{"compound": "amorphous gallium-zinc oxide (5:1 Ga:Zn)", "system": "Zn atom (bonded to 5 O at 1.99 to 2.38 Å), quenched structure 2, no defects", "method": "LAK on r²SCAN geometries", "remark": "such values missed their lab check; a learned potential made the glass; the sign means little, as η is near 1", "C_Q(⁶⁷Zn) [MHz]": -11.3}
{"compound": "reduced-density amorphous InGaZnO4 (ρ = 4.75 g cm⁻³)", "system": "Zn atom (bonded to 4 O at 1.92 to 2.07 Å), quenched structure 7, no defects", "method": "r²SCAN with semicore states", "remark": "such values missed their lab check; a learned potential made the glass", "C_Q(⁶⁷Zn) [MHz]": 46.4}
{"compound": "a-In–Ga–Zn–O with cation ratio In:Ga:Zn = 5:1:3", "system": "Zn atom (bonded to 4 O at 1.92 to 1.99 Å), quenched structure 1, no defects", "method": "HSE06 on r²SCAN geometries", "remark": "such values missed their lab check; a learned potential made the glass", "C_Q(⁶⁷Zn) [MHz]": -19.8}
{"compound": "a-In–Ga–Zn–O with cation ratio In:Ga:Zn = 1:1:4", "system": "Zn atom (bonded to 4 O and 1 H; to 4 O without the defect; 1.71 Å from the defect) at an O vacancy holding one H (charge -1; as H on metal; the missing O was bonded to 4 Zn; nearest metals Zn at 1.1 Å, Zn at 1.6 Å, Zn at 2.2 Å, Zn at 3.2 Å and Zn at 3.3 Å)", "method": "r²SCAN", "remark": "such values missed their lab check; a learned potential made the glass; metals trap two of the electrons, and in HSE06 such forms are almost never as stable as charge +1; includes a lasting rearrangement of the glass", "C_Q(⁶⁷Zn) [MHz]": 16.7, "EFG tensor asymmetry": 0.82}
{"compound": "amorphous In-Zn oxide (In:Zn = 1:3)", "system": "Zn atom (bonded to 5 O; 3.94 Å from the defect) at an O vacancy holding one H (charge +1; as H on metal; the missing O was bonded to 1 In and 3 Zn; nearest metals Zn at 1.9 Å, In at 2.1 Å, Zn at 2.3 Å, Zn at 2.8 Å and Zn at 3.2 Å)", "method": "LAK on r²SCAN geometries", "remark": "such values missed their lab check; a learned potential made the glass", "C_Q(⁶⁷Zn) [MHz]": 16.0}
{"compound": "a-In–Ga–Zn–O with cation ratio In:Ga:Zn = 2:1:2", "system": "Zn atom (bonded to 3 O and 1 H; to 4 O without the defect; 1.71 Å from the defect) at an O vacancy holding one H (charge +1; as H on metal; the missing O was bonded to 1 In, 1 Ga and 2 Zn; nearest metals Zn at 2.0 Å, Zn at 2.0 Å, Ga at 2.2 Å, In at 2.9 Å and Zn at 3.1 Å)", "method": "LAK on r²SCAN geometries", "remark": "such values missed their lab check; a learned potential made the glass; includes a lasting rearrangement of the glass", "C_Q(⁶⁷Zn) [MHz]": -10.5}
{"compound": "amorphous indium-zinc oxide (1:1 In:Zn)", "system": "Zn atom (bonded to 4 O; 3.50 Å from the defect) at interstitial H (charge -1; as a hydroxyl; nearest metals Zn at 2.7 Å, In at 2.7 Å, In at 2.8 Å, Zn at 2.8 Å and In at 3.0 Å)", "method": "LAK on r²SCAN geometries", "remark": "such values missed their lab check; a learned potential made the glass; it may ionize in a larger cell; metals trap two of the electrons, and in HSE06 such forms are almost never as stable as charge +1; includes a lasting rearrangement of the glass; the sign means little, as η is near 1", "C_Q(⁶⁷Zn) [MHz]": 22.1}
{"compound": "amorphous In-Ga-Zn oxide (In:Ga:Zn = 3:1:2)", "system": "Zn atom (bonded to 4 O; 3.62 Å from the defect) at interstitial H (charge +1; as a hydroxyl; nearest metals Zn at 2.4 Å, In at 2.7 Å, In at 2.7 Å, In at 2.7 Å and Ga at 3.4 Å)", "method": "r²SCAN", "remark": "such values missed their lab check; a learned potential made the glass", "C_Q(⁶⁷Zn) [MHz]": 19.8, "EFG tensor asymmetry": 0.80}
{"compound": "a-In–Ga–Zn–O with cation ratio In:Ga:Zn = 1:3:6", "system": "Zn atom (bonded to 4 O; 2.71 Å from the defect) at interstitial H (charge -1; as a hydroxyl; nearest metals Ga at 2.3 Å, Zn at 2.4 Å, Zn at 2.7 Å, Zn at 2.8 Å and In at 3.0 Å)", "method": "r²SCAN", "remark": "such values missed their lab check; a learned potential made the glass; metals trap two of the electrons, and in HSE06 such forms are almost never as stable as charge +1", "C_Q(⁶⁷Zn) [MHz]": 26.7, "EFG tensor asymmetry": 0.77}
{"compound": "amorphous In-Ga-Zn oxide (In:Ga:Zn = 4:1:1)", "system": "Zn atom (bonded to 4 O; to 5 O without the defect; 2.09 Å from the defect) at an O vacancy (charge +2; the missing O was bonded to 3 In and 1 Zn; nearest metals Zn at 2.1 Å, In at 2.4 Å, In at 2.7 Å, In at 2.8 Å and Ga at 3.2 Å)", "method": "LAK on r²SCAN geometries", "remark": "such values missed their lab check; a learned potential made the glass; includes a lasting rearrangement of the glass", "C_Q(⁶⁷Zn) [MHz]": 20.1}
{"compound": "amorphous Ga-Zn oxide (Ga:Zn = 1:2)", "system": "Zn atom (bonded to 4 O; 3.88 Å from the defect) at interstitial H (charge +1; as a hydroxyl; nearest metals Zn at 2.5 Å, Zn at 2.5 Å, Zn at 2.5 Å, Zn at 2.9 Å and Ga at 2.9 Å)", "method": "r²SCAN", "remark": "such values missed their lab check; a learned potential made the glass", "C_Q(⁶⁷Zn) [MHz]": 36.9, "EFG tensor asymmetry": 0.43}
{"compound": "amorphous In-Ga-Zn oxide (In:Ga:Zn = 3:1:1)", "system": "Zn atom (bonded to 4 O; 3.64 Å from the defect) at an O vacancy holding one H (charge +1; as H on metal; the missing O was bonded to 2 In and 1 Zn; nearest metals In at 1.9 Å, In at 2.2 Å, Zn at 3.0 Å, Ga at 3.2 Å and In at 3.7 Å)", "method": "LAK on r²SCAN geometries", "remark": "such values missed their lab check; a learned potential made the glass; includes a lasting rearrangement of the glass; the sign means little, as η is near 1", "C_Q(⁶⁷Zn) [MHz]": 20.9}
{"compound": "a-In–Ga–Zn–O with cation ratio In:Ga:Zn = 2:1:1", "system": "Zn atom (neighbours O at 1.90, 1.91, 2.05 and 2.31 Å; nearest metal Ga at 3.21 Å; 3.06 Å from the defect) at an O vacancy (charge +2; the missing O was bonded to 3 In and 1 Zn; nearest metals In at 2.1 Å, In at 2.4 Å, Zn at 2.5 Å, In at 2.8 Å and Zn at 3.1 Å)", "method": "LAK on r²SCAN geometries", "remark": "such values missed their lab check; a learned potential made the glass; includes a lasting rearrangement of the glass", "C_Q(⁶⁷Zn) [MHz]": 33.0, "EFG tensor asymmetry": 0.77}
{"compound": "a-In–Ga–Zn–O with cation ratio In:Ga:Zn = 4:2:3", "system": "Zn atom (bonded to 4 O at 1.89 to 2.08 Å), quenched structure 2, no defects", "method": "HSE06 on r²SCAN geometries", "remark": "such values missed their lab check; a learned potential made the glass", "C_Q(⁶⁷Zn) [MHz]": -34.1}
{"compound": "amorphous gallium-zinc oxide (1:1 Ga:Zn)", "system": "Zn atom (bonded to 4 O; 3.37 Å from the defect) at interstitial H (charge +1; as a hydroxyl; nearest metals Ga at 2.2 Å, Zn at 2.4 Å, Zn at 2.5 Å, Zn at 2.6 Å and Ga at 2.7 Å)", "method": "LAK on r²SCAN geometries", "remark": "such values missed their lab check; a learned potential made the glass", "C_Q(⁶⁷Zn) [MHz]": 30.6}
{"compound": "amorphous gallium-zinc oxide (1:5 Ga:Zn)", "system": "Zn atom (bonded to 4 O at 1.95 to 2.06 Å) (the higher in coupling of 2 such), quenched structure 2, no defects", "method": "LAK on r²SCAN geometries", "remark": "such values missed their lab check; a learned potential made the glass", "C_Q(⁶⁷Zn) [MHz]": 22.7}